Simulation summary

| Crystal | Case | Theory | Remark | Result |
|---|---|---|---|---|
| unmodified platinum (111) | ordered monolayer of the carboxylic acid C13H10O2 (R-COOH → RCOO* + ½ H2, R = biphenyl-4-yl), 5 molecules per square nanometre, with 2 in the computational cell | r2SCAN+rVV10 on rev-vdW-DF2 geometries | not checked against measurements | reaction energy per molecule (from the uncoated surface and the gas, negative if favourable) -1.11 eV; work function of the uncoated surface 5.84 eV |
| bare m-ZrO2(001) surface | ordered monolayer of the amine C6H7N (R-NH2 → RNH2*, R = phenyl), 3.73 molecules per square nanometre, with 1 in the computational cell | r2SCAN+rVV10 on rev-vdW-DF2 geometries | not checked against measurements; the surface may rebuild to a lower form | reaction energy per molecule (from the uncoated surface and the gas, negative if favourable) -1.70 eV |
| bare CoSi2(111), ending in a Si-Co-Si trilayer | ordered monolayer of the amine C4H11N (R-NH2 → RNH2*, R = butyl), 5.47 molecules per square nanometre, with 2 in the computational cell | optB88-vdW on rev-vdW-DF2 geometries | not checked against measurements; not every molecule is bonded to the surface | reaction energy per molecule (from the uncoated surface and the gas, negative if favourable) -0.92 eV |
| pristine TiN(100) | ordered monolayer of the alkyne C8H6 (R-C≡CH → RCC* + ½ H2, R = phenyl), 3.2 molecules per square nanometre, with 2 in the computational cell | BEEF-vdW on rev-vdW-DF2 geometries | not checked against measurements | reaction energy per molecule (from the uncoated surface and the gas, negative if favourable) -0.45 eV; work function of the uncoated surface 3.14 eV |
| bare anatase TiO2(101) | ordered monolayer of the thiol C6H6S (R-SH → RS* + H*, R = phenyl, H* on a surface anion), 5.17 molecules per nm², 2 per cell | optB88-vdW on rev-vdW-DF2 geometries | not checked against measurements; not every molecule is bonded to the surface; protons moved, so the layer isn't quite the equation's product | reaction energy per molecule (from the uncoated surface and the gas, negative if favourable) -0.96 eV |
| bare GeO2(110) in the rutile structure | ordered monolayer of the alcohol C8H18O (R-OH → RO* + H*, R = octyl, H* on a surface anion), 4.2 molecules per square nanometre, with 3 in the computational cell | rev-vdW-DF2 | not checked against measurements; sensitive to the slab's thickness; protons moved, so the layer isn't quite the equation's product | reaction energy per molecule (from the uncoated surface and the gas, negative if favourable) -1.88 eV; reaction energy per area (from the uncoated surface and the gas, negative if favourable) -7.9 eV/nm² |
| bare θ-TaN(0001), ending in Ta | ordered monolayer of the thiol C8H18S (R-SH → RS* + ½ H2, R = octyl), 4.48 molecules per square nanometre, with 1 in the computational cell | BEEF-vdW on rev-vdW-DF2 geometries | not checked against measurements; the uncoated surface has a lower, rebuilt form | reaction energy per molecule (from the uncoated surface and the gas, negative if favourable) -2.93 eV |
| bare Ti(0001) | ordered monolayer of the phosphonic acid C4H11O3P (R-PO(OH)2 → RPO3H* + ½ H2, R = butyl), 4.49 molecules per nm², 1 per cell | r2SCAN+rVV10 on rev-vdW-DF2 geometries | not checked against measurements; r2SCAN+rVV10's magnetism here may be an artefact; without spin, though the layer may be magnetic | reaction energy per molecule (from the uncoated surface and the gas, negative if favourable) -4.46 eV |
| unpassivated (0001) face of hexagonal La2O3 | ordered monolayer of the sulfonic acid C4H10O3S (R-SO3H → RSO3* + H*, R = butyl, H* on a surface anion), 3.74 molecules per square nanometre, with 2 in the computational cell | r2SCAN+rVV10 on rev-vdW-DF2 geometries | not checked against measurements; includes a rearrangement of the surface | reaction energy per molecule (from the uncoated surface and the gas, negative if favourable) -3.13 eV |
| bare ZrN(100) | ordered monolayer of the amine C8H19N (R-NH2 → RNH2*, R = octyl), 3.82 molecules per nm², 2 per cell | BEEF-vdW on rev-vdW-DF2 geometries | not checked against measurements | reaction energy per molecule (from the uncoated surface and the gas, negative if favourable) -1.14 eV; work function of the uncoated surface 2.70 eV |
| bare ZnO(10-10) in the wurtzite structure | ordered monolayer of the thiol C11H24OS (R-SH → RS* + H*, R = 11-hydroxyundecyl, H* on a surface anion), 3.98 molecules per square nanometre, with 2 in the computational cell | r2SCAN+rVV10 on rev-vdW-DF2 geometries | not checked against measurements | reaction energy per molecule (from the uncoated surface and the gas, negative if favourable) -2.94 eV |
| bare Au(111) | ordered monolayer of the phosphonic acid C11H25O3P (R-PO(OH)2 → RPO3H* + ½ H2, R = undecyl), 4.58 molecules per nm², 1 per cell | rev-vdW-DF2 | not checked against measurements; without the herringbone reconstruction | reaction energy per molecule (from the uncoated surface and the gas, negative if favourable) -1.29 eV; reaction energy per area (from the uncoated surface and the gas, negative if favourable) -5.9 eV/nm²; work function of the uncoated surface 5.44 eV |
| bare W(110) | ordered monolayer of the phosphonic acid C11H23O3P (R-PO(OH)2 → RPO3H* + ½ H2, R = undec-10-enyl), 4.72 molecules per nm², 1 per cell | rev-vdW-DF2 | not checked against measurements | reaction energy per molecule (from the uncoated surface and the gas, negative if favourable) -3.70 eV; reaction energy per area (from the uncoated surface and the gas, negative if favourable) -17.5 eV/nm²; work function of the uncoated surface 5.07 eV |
| 4H-SiC(0001), with one OH on each top Si atom | ordered monolayer of the aminosilane C16H37NSi (O-H* + R-SiMe2(NMe2) → O-SiMe2R* + HNMe2, R = dodecyl), 2.44 molecules per nm², 1 per cell | BEEF-vdW on rev-vdW-DF2 geometries | not checked against measurements; on the hexagonally stacked one of this polytype's two terraces | reaction energy per molecule (from the uncoated surface and the gas, negative if favourable) -0.53 eV |
| unmodified rhodium (111) | ordered monolayer of the sulfonic acid C6H6O3S (R-SO3H → RSO3* + ½ H2, R = phenyl), 4.6 molecules per square nanometre, with 2 in the computational cell | r2SCAN+rVV10 on rev-vdW-DF2 geometries | not checked against measurements | reaction energy per molecule (from the uncoated surface and the gas, negative if favourable) -1.83 eV; work function of the uncoated surface 5.25 eV |
| unmodified copper (100) | ordered monolayer of the carboxylic acid C12H22O2 (R-COOH → RCOO* + ½ H2, R = undec-10-enyl), 3.94 molecules per square nanometre, with 1 in the computational cell | optB88-vdW on rev-vdW-DF2 geometries | not checked against measurements | reaction energy per molecule (from the uncoated surface and the gas, negative if favourable) -2.20 eV |
| bare Ag(111) | ordered monolayer of the phosphonic acid C6H7O3P (R-PO(OH)2 → RPO3* + H2, R = phenyl), 4.63 molecules per nm², 2 per cell | rev-vdW-DF2 | not checked against measurements | reaction energy per molecule (from the uncoated surface and the gas, negative if favourable) 0.05 eV; reaction energy per area (from the uncoated surface and the gas, negative if favourable) 0.2 eV/nm²; work function of the uncoated surface 4.78 eV |
| bare m-HfO2(001) surface | ordered monolayer of the thiol C7H8S (R-SH → RS* + H*, R = benzyl, H* on a surface anion), 2.53 molecules per square nanometre, with 2 in the computational cell | BEEF-vdW on rev-vdW-DF2 geometries | not checked against measurements; the surface may rebuild to a lower form; includes a rearrangement of the surface | reaction energy per molecule (from the uncoated surface and the gas, negative if favourable) -1.52 eV |
| unmodified aluminum (111) | ordered monolayer of the phosphonic acid C12H24F3O3P (R-PO(OH)2 → RPO3H* + ½ H2, R = 12,12,12-trifluorododecyl), 3.63 molecules per square nanometre, with 1 in the computational cell | BEEF-vdW on rev-vdW-DF2 geometries | not checked against measurements; a thicker slab binds a little more weakly | reaction energy per molecule (from the uncoated surface and the gas, negative if favourable) -3.05 eV |
| pristine GaN(10-10) | ordered monolayer of the amine C12H27N (R-NH2 → RNH2*, R = dodecyl), 3.04 molecules per square nanometre, with 1 in the computational cell | rev-vdW-DF2 | not checked against measurements; protons moved, so the layer isn't quite the equation's product | reaction energy per molecule (from the uncoated surface and the gas, negative if favourable) -2.99 eV; reaction energy per area (from the uncoated surface and the gas, negative if favourable) -9.1 eV/nm² |
| pristine RuAl(110) | ordered monolayer of the phosphonic acid C12H24F3O3P (R-PO(OH)2 → RPO3H* + ½ H2, R = 12,12,12-trifluorododecyl), 3.19 molecules per square nanometre, with 2 in the computational cell | BEEF-vdW on rev-vdW-DF2 geometries | not checked against measurements; r2SCAN+rVV10's magnetism here may be an artefact | reaction energy per molecule (from the uncoated surface and the gas, negative if favourable) -2.42 eV; work function of the uncoated surface 4.91 eV |
| bare AlN(10-10) | ordered monolayer of the phosphonic acid C11H23O3P (R-PO(OH)2 → RPO3H* + H*, R = undec-10-enyl, H* on a surface anion), 3.24 molecules per nm², 1 per cell | rev-vdW-DF2 | not checked against measurements; protons moved, so the layer isn't quite the equation's product | reaction energy per molecule (from the uncoated surface and the gas, negative if favourable) -7.27 eV; reaction energy per area (from the uncoated surface and the gas, negative if favourable) -23.5 eV/nm² |
| unmodified tantalum (110) | ordered monolayer of the carboxylic acid C7HF5O2 (R-COOH → RCOO* + ½ H2, R = pentafluorophenyl), 3.26 molecules per square nanometre, with 2 in the computational cell | BEEF-vdW on rev-vdW-DF2 geometries | not checked against measurements; a carboxylate has bent over, and binds through its carbon too | reaction energy per molecule (from the uncoated surface and the gas, negative if favourable) -3.57 eV |
| unmodified cobalt (0001) | ordered monolayer of the alcohol C10H5F17O (R-OH → RO* + ½ H2, R = 1H,1H,2H,2H-perfluorodecyl), 2.72 molecules per square nanometre, with 1 in the computational cell | r2SCAN+rVV10 on rev-vdW-DF2 geometries | not checked against measurements | reaction energy per molecule (from the uncoated surface and the gas, negative if favourable) -1.60 eV; work function of the uncoated surface 5.11 eV |